Computed values

compound; symmetry; system; theory; remark; theoretical band gap [eV]
B6P5N; Cm; -; HSE06@PBE; -; 2.03
ScGe2SbTe5; P3m1, trigonal; -3% biaxial strain parallel to (0001); HSE06; -; 0.47
Hf5C2N3; R-3m, rhombohedral; +2.4% biaxial strain parallel to (0001); PBEsol; -; 0.00
Ga5AlN6; P3m1, trigonal; -; PBE; -; 1.96
Sc2TaNbO8; P2, monoclinic; -; PBE; -; 3.75
Ni3Cr; I4/mmm, tetragonal; -; PW91; not the ground state; 0.00
FePS3 (iron phosphorus trisulfide); C2/m, monoclinic; -2.4% biaxial strain parallel to (001); optB88-vdW; not the ground state; 0.15
LiCoF4; P2_1/c, monoclinic; uniaxial strain ε = +2% along [100]; PBEsol; "not the ground state; doubtful: the gap is so narrow that the bands may be crossed or inverted"; 0.04